{"compound": "Fe2NiPt3", "space_group": "Cmmm", "method": "DFT (r2SCAN)", "saturation magnetic polarisation J_s [T]": 1.25, "spin polarization at E_F [%]": -63}